1. WMoN2 in Imm2, +1% uniaxial strain along [100]: PBEsol volume 9.9 Å^3/atom
2. HfTiO2 in R-3m: r²SCAN DOS within ~0.2 eV of EF 0.606 states/eV per atom, ⟨vF⟩ 4.026 10⁵ m/s
3. Ge2S3Se, 2D sheet: PBE (remark: doubtful) E_vac − E_VBM 6.13 eV
4. Zr3Si3N8 in R3: r²SCAN directionally averaged hole effective mass (harmonic mean) 1.817 m₀
5. Nb2WMoS8 in P-6m2, +1% uniaxial strain along [11-20], other dimensions held: rev-vdW-DF2 strain energy per atom 0.927 meV/atom, uniaxial tensile stress (negative in compression) 1.948 GPa
6. KSbS2 in R-3m: PBE C33 66.00 GPa, C44 24.39 GPa
7. InGa2AlP4 in Cm, +1% biaxial strain in the (010) plane: PBE theoretical VBM–CBM gap 1.26 eV
8. Ag2NiSn in Pm, +2.25% biaxial strain in the (001) plane, other dimensions held: PBEsol avg. NN distance rNN 2.705 Å, d_min(Sn–first shell) 2.641 Å, longest Sn bond length in the first coordination shell 3.060 Å
9. Cd3MgZnSeTe4 in C222: PET-OMat-S (machine-learned potential) min. optical phonon freq. at Γ (imag. as negative) 31.13 cm-1
10. LaLuAl2O6 in I-42m, +3.6% uniaxial strain along [001]: PBE+D3(BJ) theoretical VBM–CBM gap 3.59 eV
11. TiC in P63mc: PBEsol N(EF) 0.135 states/eV per atom
12. Cu2AuAl in Fm-3m, at 5 GPa: PBE min. optical phonon freq. at Γ (imag. as negative) 157.0 cm-1
13. Co5Pt2Cu in P3m1: r²SCAN theoretical VBM–CBM gap 0.00 eV
14. TiCr3Al2C2 in P3m1: PBEsol volume 11.4 Å^3/atom
15. InAlO3 in R3m: LDA min. optical phonon freq. at Γ (imag. as negative) 186.4 cm-1
16. InGaSe2 in P-6m2: PBEsol+D3 (remark: doubtful: it includes the strain energy of another functional's geometry) E_form -0.51 eV per atom
17. tin monophosphide (SnP) in P-3m1: PET-OMAD-S (machine-learned potential) E − E(I4mm) 50.53 meV/atom
18. Na4Br3Cl in Pm-3m, at 2 GPa: rev-vdW-DF2 effective mass of electrons 0.32 m₀
19. GeSi3C6 in Cm, +2.4% biaxial strain in the (010) plane, other dimensions held: PBE+D3 DOS within ~0.2 eV of EF 0.137 states/eV per atom
20. Cu2ZnSnO4 in P4mm, at 3 GPa: r²SCAN DOS within ~0.2 eV of EF 0.266 states/eV per atom
21. Na4Au3 in Cmmm, -0.5% biaxial strain in the (001) plane: PBEsol a 4.933 Å, lattice constant b 19.91 Å, unit-cell parameter c 2.841 Å, volumetric mass density 8.127 g/cm3, avg. NN distance rNN 2.841 Å, d_min(Au–first shell) 2.841 Å
22. Li4SrSe2I2 in P4/mmm, +2% uniaxial strain along [110], other dimensions held: HSEsol theoretical lowest direct bandgap 3.023 eV
23. SnSi4Ge5 in Cm: PET-OMAD-S (machine-learned potential) min. optical phonon freq. at Γ (imag. as negative) 52.67 cm-1
24. Mg2ZrTiO6 in Pmm2: PBEsol theoretical VBM–CBM gap 2.62 eV